DFT results

According to rev-vdW-DF2, the surface reaction SiBrCH3(a) → SiCH3(a) + Br(a) on the Si termination of HfSi(210) (unit cell axes b < c < a) (remark: this method missed its lab check; only an estimate, as no saddle converged; the top lies below the separated reactants or products) has an intrinsic activation energy of the surface step, from the adsorbed reactant of 0.08 eV.